DFT results

| compound | symmetry | system | theory | remark | result |
|---|---|---|---|---|---|
| Pb₂SiN₂Cl₂ | C2/m, No. 12 | - | PBE | - | directional harmonic mean hole mass ⟨1/mh*⟩⁻¹ 1.326 m_0 |
| ordered Sn₀.₅Si₀.₅O₂ | P2₁, No. 4 | +1.5% [001] uniaxial strain | PBE | doubtful | directional harmonic mean hole mass ⟨1/mh*⟩⁻¹ 4.570 m_0 |
| BiIn₃O₆ | R3, No. 146 | (112̄0) plane strained biaxially by +2.4% | PBE | doubtful | directional harmonic mean hole mass ⟨1/mh*⟩⁻¹ 2.521 m_0 |
| ordered Cd₀.₇₅Zn₀.₂₅Br₂ | - | sheet, keeping the Cd₃ZnCl₈ lattice | RPBE | - | directional harmonic mean hole mass ⟨1/mh*⟩⁻¹ 0.640 m_0 |
| SrTiO₃ | Imma, No. 74 | - | LDA | doubtful | directional harmonic mean hole mass ⟨1/mh*⟩⁻¹ 1.369 m_0 |
| Hf5SiN8 | F-43m | - | PBE | - | directional harmonic mean hole mass ⟨1/mh*⟩⁻¹ 0.728 m_0; shear modulus (VRH average) 107.1 GPa; aggregate Young's modulus Y (VRH) 277.0 GPa; elastic stiffness coefficient c11 362.3 GPa; elastic stiffness coefficient c12 154.4 GPa |
| alpha-Ga₂O₃ | - | -2.4% [112̄0] uniaxial strain | vdW-DF-cx | doubtful | directional harmonic mean hole mass ⟨1/mh*⟩⁻¹ 1.287 m_0 |
| SnWO₅ | Pm, No. 6 | (010) plane strained biaxially by +1.5% | r2SCAN | doubtful | directional harmonic mean hole mass ⟨1/mh*⟩⁻¹ 2.013 m_0 |